DFT (PBEsol) gives t-ZrO2 (-1% uniaxial strain along [001]) a strain energy per atom of 1.112 meV per atom and a σ_uniaxial (tensile > 0) of -3.108 GPa.
DFT-LDA gives TiCrN2 [Imma] (remark: doubtful: it includes the strain energy of another functional's geometry) an E_form of -1.40 eV/atom.
DFT (PBEsol) gives CrSeO4 [C2/c] an electron effective mass of 0.73 m0.
DFT (PBE) predicts that Ge3Cr2As4 [P6_3/mmc] has a net spin moment of 0.64 μ_B/atom.
vdW-DF predicts that AlNbO4 [P-4m2] (at 5 GPa) has a calculated smallest valence-to-conduction band gap at the same k-point of 2.127 eV.
DFT-LDA gives RbTaO3 [Amm2] an electron effective mass of 0.40 m0.
DFT-LDA gives Na3Hg [Fm-3m] (remark: without LO-TO splitting) an ω_max(Γ) of 185 1/cm.
PET-MAD-S 1.6 (machine-learned potential) gives GaAlAsSb [P3m1] (+3.6% uniaxial strain along [1-100], other dimensions held) a lowest zone-centre optic mode frequency (negative when imaginary) of 56.78 1/cm.